Compound  Case  Theory  Remark  Favoured charge state with the Fermi energy at the 4H-SiC VBM [e]  Defect charge state with the Fermi level at the conduction band edge of 4H-SiC [e]
a Si vacancy near the interface of SiO2 on the polar faces of 4H-SiC (model 4)  1.3 Å into the 4H-SiC from interface 2, the C face, (000-1), of 4H-SiC against SiO2, at a site bonded to 4 C  TASK  one site in one model; shallow levels aren't counted; the defect moves or rebonds away from this site; includes a wider rearrangement of the stack  2  -1